First-principles data

K4BaP2S8 in Ibam by r2SCAN+rVV10 → electron density of states mass 3.1 m_e, effective density of conduction states at 300 K 1.4e+20 per cm³, distance to the next conduction band 0.01 eV, hole mass 3.3 m_e, hole density of states mass 6.5 m_e, effective density of valence states at 300 K 4.1e+20 per cm³